optB88-vdW//r2SCAN+rVV10 gives an inhibitor layer of N,N-dimethylaniline (bound by PhNMe2 → C8H10N* + ½ H2) on Mo(110) (clean surface) (supercell area of 1.54 nm²) (remark: r2SCAN+rVV10 missed its lab check on layers' densities and losses; its electronic state is in doubt) a reaction energy per added molecule (from 2 to 2.6 per nm²) of 0.72 eV.
ωB97M-V//r2SCAN+rVV10 gives an inhibitor layer of aniline (bound by aniline + OH* → C6H6N* + H2O) on amorphous Al₂O₃ with 7.2×10¹⁴ OH/cm² (supercell area of 1.11 nm²) (remark: r2SCAN+rVV10 missed its lab check on layers' densities and losses; one patch of a glass that a learned potential made; the full layer is unfavourable at 200 °C and 100 Pa; the slab has a lower form) a reaction energy per added molecule (from 3.6 to 4.5 per nm²) of 0.34 eV and a reaction energy per added molecule (from 4.5 to 5.4 per nm²) of 1.57 eV.
RPBE//r2SCAN+rVV10 predicts that an inhibitor layer of thiophene (bound by thiophene → C4H3S* + ½ H2) on bare (100) face of TiN (supercell area of 1.78 nm²) (remark: r2SCAN+rVV10 missed its lab check on layers' densities and losses; its electronic state is in doubt; this layer may not form) has a reaction energy per added molecule (from 3.4 to 3.9 per nm²) of 0.79 eV and a reaction energy per added molecule (from 3.9 to 4.5 per nm²) of 2.13 eV.
r2SCAN+rVV10 predicts that an inhibitor layer of phenylphosphonic acid (bound by PhPO3H2 → PC6H6O3* + ½ H2) on W(110) (clean surface) (supercell area of 1.48 nm²) (remark: this method missed its lab check on layers' densities and losses) has a reaction energy per added molecule (from 0 to 0.7 per nm²) of -5.32 eV, a reaction energy per added molecule (from 0.7 to 1.3 per nm²) of -5.49 eV, a reaction energy per added molecule (from 1.3 to 2 per nm²) of -4.97 eV and a reaction energy per added molecule (from 2 to 2.7 per nm²) of -1.76 eV.
rev-vdW-DF2 gives an ordered monolayer of the thiol C12H26S (R-SH → RS* + ½ H2, R = dodecyl) on bare Ir(111) (remark: not checked against measurements; a thicker slab probably binds a little more strongly; a small difference, which magnifies errors) a reaction energy per added molecule (on going from 3.93 to 4.49 per nm², negative if favourable) of -2.5 eV and a reaction energy per added molecule (on going from 4.49 to 5.24 per nm², negative if favourable) of -1.4 eV.
rev-vdW-DF2 gives an ordered monolayer of the sulfonic acid C8H18O3S (R-SO3H → RSO3* + ½ H2, R = octyl) on adsorbate-free Ru(0001) surface (remark: not checked against measurements; a small difference, which magnifies errors) a reaction energy per added molecule (on going from 3.17 to 3.97 per nm², negative if favourable) of -2.7 eV and a reaction energy per added molecule (on going from 3.97 to 4.54 per nm², negative if favourable) of -2.7 eV.
optB88-vdW on rev-vdW-DF2 geometries predicts that an ordered monolayer of the carboxylic acid C12H24O2 (R-COOH → RCOO* + H*, R = undecyl, H* on a surface anion) on bare Cu2O(111) (remark: not checked against measurements; a non-stoichiometric surface may be more stable; a small difference, which magnifies errors; at one density or more, not every molecule is bonded to the surface; at one density or more, protons moved, so the layer isn't quite the equation's product; at one density or more, includes a rearrangement of the surface) has a reaction energy per added molecule (on going from 3.23 to 4.84 per nm², negative if favourable) of -2.3 eV.
r2SCAN+rVV10 on rev-vdW-DF2 geometries predicts that an ordered monolayer of the aminosilane C22H49NSi (O-H* + R-SiMe2(NMe2) → O-SiMe2R* + HNMe2, R = octadecyl) on 4H-SiC(0001), with one OH on each top Si atom (remark: not checked against measurements; on the hexagonally stacked one of this polytype's two terraces; a small difference, which magnifies errors) has a reaction energy per added molecule (on going from 2.04 to 2.44 per nm², negative if favourable) of -0.9 eV and a reaction energy per added molecule (on going from 2.44 to 3.05 per nm², negative if favourable) of -1.0 eV.
optB88-vdW//r2SCAN+rVV10 gives an inhibitor layer of octylphosphonic acid (bound by OctPO3H2 + NH2* → PC8H18O3* + NH3) on amorphous Si₃N₄ with 4.3 NH₂ and 4.3 NH per 100 Å² of surface (supercell area of 1.16 nm²) (remark: r2SCAN+rVV10 missed its lab check on layers' densities and losses; one patch of a glass that a learned potential made; the slab has a lower form) a reaction energy per added molecule (from 0 to 0.9 per nm²) of -2.02 eV, a reaction energy per added molecule (from 0.9 to 1.7 per nm²) of -2.67 eV, a reaction energy per added molecule (from 1.7 to 2.6 per nm²) of -1.88 eV, a reaction energy per added molecule (from 2.6 to 3.4 per nm²) of -1.35 eV and a reaction energy per added molecule (from 3.4 to 4.3 per nm²) of -1.95 eV.
HSE06-D3(BJ)//r2SCAN+rVV10 predicts that an inhibitor layer of aniline (bound by aniline + OH* → C6H6N* + H2O) on amorphous HfO₂ with 6.7×10¹⁴ OH/cm² (supercell area of 1.19 nm²) (remark: r2SCAN+rVV10 missed its lab check on layers' densities and losses; one patch of a glass that a learned potential made) has a reaction energy per added molecule (from 0 to 0.8 per nm²) of 0.04 eV, a reaction energy per added molecule (from 0.8 to 1.7 per nm²) of 0.06 eV, a reaction energy per added molecule (from 1.7 to 2.5 per nm²) of 0.09 eV and a reaction energy per added molecule (from 2.5 to 3.3 per nm²) of 0.15 eV.
r2SCAN+rVV10 predicts that an inhibitor layer of thiophene (bound by thiophene → C4H3S* + ½ H2) on Cu(111) (clean surface) (supercell area of 1.48 nm²) (remark: this method missed its lab check on layers' densities and losses) has a reaction energy per added molecule (from 0 to 0.7 per nm²) of -0.26 eV, a reaction energy per added molecule (from 0.7 to 1.3 per nm²) of -0.24 eV, a reaction energy per added molecule (from 1.3 to 2 per nm²) of -0.33 eV, a reaction energy per added molecule (from 2 to 2.7 per nm²) of -0.27 eV, a reaction energy per added molecule (from 2.7 to 3.4 per nm²) of -0.28 eV and a reaction energy per added molecule (from 3.4 to 4 per nm²) of -0.16 eV.
r2SCAN+rVV10 on rev-vdW-DF2 geometries gives an ordered monolayer of the sulfonic acid C12H26O3S (R-SO3H → RSO3* + H*, R = dodecyl, H* on a surface anion) on pristine (001) facet of monoclinic-phase WO₃ (remark: not checked against measurements; a small difference, which magnifies errors; at one density or more, protons moved, so the layer isn't quite the equation's product) a reaction energy per added molecule (on going from 1.84 to 3.69 per nm², negative if favourable) of -2.5 eV.
r2SCAN+rVV10 on rev-vdW-DF2 geometries gives an ordered monolayer of the phosphonic acid C18H39O3P (R-PO(OH)2 → RPO3H* + H*, R = octadecyl, H* on a surface anion) on pristine (1̄11) facet of monoclinic-phase ZrO₂ (remark: not checked against measurements; a small difference, which magnifies errors; at one density or more, a proton has passed between the heads, so the equation gives their average form; at one density or more, protons moved, so the layer isn't quite the equation's product) a reaction energy per added molecule (on going from 2.25 to 4.51 per nm², negative if favourable) of -3.3 eV.
RPBE//r2SCAN+rVV10 predicts that an inhibitor layer of (dimethylamino)trimethylsilane (bound by SiMe3(NMe2) → SiC3H9* + C2H6N*) on bare C54-TiSi2(001) (1.57 nm² cell) (remark: r2SCAN+rVV10 missed its lab check on layers' densities and losses; its electronic state is in doubt; the slab has a lower form) has a reaction energy per added molecule (from 1.3 to 1.9 per nm²) of 2.21 eV.
optB88-vdW on rev-vdW-DF2 geometries predicts that an ordered monolayer of the thiol C6H6S (R-SH → RS* + ½ H2, R = phenyl) on adsorbate-free Ta(110) surface (remark: not checked against measurements; a small difference, which magnifies errors; at one density or more, a packing with broken molecules is lower, so the layer may not last) has a reaction energy per added molecule (on going from 3.72 to 4.35 per nm², negative if favourable) of -3.0 eV.
r2SCAN+rVV10 gives an inhibitor layer of ethanol (bound by EtOH + OH* → C2H5O* + H2O) on amorphous SiO2 with 4.1 OH per nm² (1.45 nm² cell) (remark: this method missed its lab check on layers' densities and losses; one patch of a glass that a learned potential made; the slab has a lower form; this layer may not form) a reaction energy per added molecule (from 0 to 0.7 per nm²) of -0.20 eV, a reaction energy per added molecule (from 0.7 to 1.4 per nm²) of -0.17 eV, a reaction energy per added molecule (from 1.4 to 2.1 per nm²) of -0.09 eV, a reaction energy per added molecule (from 2.1 to 2.8 per nm²) of -0.07 eV, a reaction energy per added molecule (from 2.8 to 3.4 per nm²) of 0.02 eV and a reaction energy per added molecule (from 3.4 to 4.1 per nm²) of 0.39 eV.
HSE06-D3(BJ)//r2SCAN+rVV10 predicts that an inhibitor layer of acetic acid (bound by AcOH + OH* → C2H3O2* + H2O) on w-CoO(0001) with a bridging OH density of 5.7 × 10¹⁴ cm⁻² (Co native oxide model) (supercell area of 1.40 nm²) (remark: r2SCAN+rVV10 missed its lab check on layers' densities and losses) has a reaction energy per added molecule (from 0 to 0.7 per nm²) of -0.99 eV, a reaction energy per added molecule (from 0.7 to 1.4 per nm²) of -0.98 eV, a reaction energy per added molecule (from 1.4 to 2.1 per nm²) of -0.97 eV, a reaction energy per added molecule (from 2.1 to 2.8 per nm²) of -1.08 eV, a reaction energy per added molecule (from 2.8 to 3.6 per nm²) of -0.98 eV and a reaction energy per added molecule (from 3.6 to 4.3 per nm²) of -0.99 eV.
optB88-vdW on rev-vdW-DF2 geometries gives an ordered monolayer of the phosphonic acid C4H11O3P (R-PO(OH)2 → RPO3H* + H*, R = butyl, H* on a surface anion) on bare wurtzite ZnO(10-10) (remark: not checked against measurements; a small difference, which magnifies errors; at one density or more, protons moved, so the layer isn't quite the equation's product) a reaction energy per added molecule (on going from 2.39 to 2.98 per nm², negative if favourable) of -3.6 eV.
rev-vdW-DF2//r2SCAN+rVV10 predicts that an inhibitor layer of butanal (bound by butanal + H* → C4H9O*) on H/Si(100)-(2×1) at one H per dimer atom (supercell area of 1.18 nm²) (remark: r2SCAN+rVV10 missed its lab check on layers' densities and losses; this layer may not form) has a reaction energy per added molecule (from 5.1 to 5.9 per nm²) of -1.53 eV and a reaction energy per added molecule (from 5.9 to 6.8 per nm²) of -1.19 eV.
optB88-vdW on rev-vdW-DF2 geometries gives an ordered monolayer of the alcohol C12H26O (R-OH → RO* + H*, R = dodecyl, H* on a surface anion) on clean (101) facet of anatase-phase TiO₂ (remark: not checked against measurements; a small difference, which magnifies errors; at one density or more, protons moved, so the layer isn't quite the equation's product) a reaction energy per added molecule (on going from 2.58 to 3.45 per nm², negative if favourable) of -2.3 eV and a reaction energy per added molecule (on going from 3.45 to 5.17 per nm², negative if favourable) of -2.5 eV.
optB88-vdW on rev-vdW-DF2 geometries predicts that an ordered monolayer of the thiol C18H38S (R-SH → RS* + H*, R = octadecyl, H* on a surface anion) on bare rutile SnO2(110) (remark: not checked against measurements; sensitive to the slab's thickness; a small difference, which magnifies errors) has a reaction energy per added molecule (on going from 2.33 to 3.11 per nm², negative if favourable) of -3.6 eV.
HSE06-D3(BJ)//r2SCAN+rVV10 gives an inhibitor layer of (dimethylamino)trimethylsilane (bound by SiMe3(NMe2) + H* → SiC3H9* + C2H7N) on Ge(100)-(2×1), with one H on each dimer atom (1.28 nm² cell) (remark: r2SCAN+rVV10 missed its lab check on layers' densities and losses; the full layer is unfavourable at 200 °C and 100 Pa; this layer may not form) a reaction energy per added molecule (from 2.3 to 3.1 per nm²) of 0.17 eV and a reaction energy per added molecule (from 3.1 to 3.9 per nm²) of 2.33 eV.